Calculated properties

Task: estimate the r²SCAN+rVV10 result for the reaction Ge-S + HBr → Ge-Br + H-S of one molecule with one Ge-S bond in amorphous GeS2 (at one 2.22 Å bond picked as typical, with the attacked Ge bonded to 4 S, and the leaving S to 2 Ge at an angle of 106° to the bond, in the product) (remark: a learned potential made the glass).
Answer: Ge–S distance for the scissile bond (attacked to departing atom) 3.44 Å, r(Ge_attacked–Br_molecule) 2.31 Å, distance between the attacking molecule's bromine and the transferring hydrogen 2.80 Å and S(leaving)–H(transferred) distance 1.35 Å